{"compound": "reaction Rh(C2H4)2(acac)* → Rh(CH3C(O)CHC(CH2)O)(C2H4)2* + H* on Rh(211) precovered with 5.6 Al per nm²", "system": "1.78 nm² cell, acac: acetylacetonate", "method": "RPBE//rev-vdW-DF2", "remark": "it may split as it lands", "forward barrier Ea,fwd, referenced to the adsorbed reactant [eV]": 1.21}
{"compound": "reaction Ru(Me-amd)2(CO)2* → Ru(Me-amd)(CO)2* + Me-amd* on Ru(0001) precovered with 5.0 H per nm²", "system": "1.59 nm² cell, Me-amd: N,N'-dimethylacetamidinate", "method": "rev-vdW-DF2", "remark": "this method missed its lab check on clean surfaces' barriers; the search may have missed a lower arrangement of the layer", "forward barrier Ea,fwd, referenced to the adsorbed reactant [eV]": 0.39, "transition-state energy referenced to the vapor-phase reactant [eV]": -4.13}
{"compound": "reaction IrCp(CO)2* → IrCp(CO)* + CO* on Ir(211) precovered with 5.5 H per nm²", "system": "simulation cell of 1.82 nm² in the surface plane", "method": "RPBE//rev-vdW-DF2", "remark": "an adsorbate's ring lies on the surface, and has nearly left its metal", "forward barrier Ea,fwd, referenced to the adsorbed reactant [eV]": 0.02}
{"compound": "the reaction Mo(CH2CHCH2)4* → Mo(CH2CHCH2)3(CH2CHCH)* + H* on Mo(110) precovered with 11.4 H per nm²", "system": "1.75 nm² cell", "method": "optB88-vdW//rev-vdW-DF2", "remark": "the same calculation in rev-vdW-DF2 missed its lab check on clean surfaces' barriers", "forward barrier Ea,fwd, referenced to the adsorbed reactant [eV]": 0.32}